Formula	Space group	System	Method	Remark	Result
Sn3Ge2	Imm2	-	AM05	-	density of states within about 0.2 eV of the Fermi energy 0.100 states/eV per atom
N3 Y2 Zr1	P-3m1	-	mBEEF	-	mean atomic volume 13.6 Å³/atom
ordered Sn0.5Si0.5Pb	R3m	-	rev-vdW-DF2	-	calculated VBM–CBM gap 0.00 eV
Zr2TaSi2	P4/mbm	-	GGA-PBEsol	-	density of states within about 0.2 eV of the Fermi energy 0.411 states/eV per atom; Voigt–Reuss–Hill shear modulus 114.9 GPa; Young's modulus E in the Hill approximation 280.8 GPa; elastic modulus C11 336.9 GPa; elastic modulus C12 88.26 GPa; elastic modulus C13 108.7 GPa
Al1 As3 Ga4 N2	C2	-	r²SCAN	-	ΔE_f -0.45 eV atom⁻¹
MgHf2Au3	P4/mmm	at 10 GPa	GGA-PBEsol	-	density of states within about 0.2 eV of the Fermi energy 0.686 states/eV per atom
As1 Co1 O4	C2/m	biaxial ε_∥ = +2.4%, (100) plane	rVV10	-	mean atomic volume 11.0 Å³/atom
YAuAgAl	F-43m	-	WC	without LO-TO splitting	top zone-centre optical mode 211 cm⁻¹